DFT results

Within HSE06 ΔSCF on r²SCAN geometries, the Br-vacancy pair (Br_Te–Va_Cd) in zincblende cadmium(II) telluride (charge -1, atom: Br with 3 Cd at 2.84 Å, part of the defect) (remark: such values missed their lab check, which had only other elements) is found to have a Br 3d binding energy minus that of bromine substituting for tellurium in charge state +1 of -0.72 eV.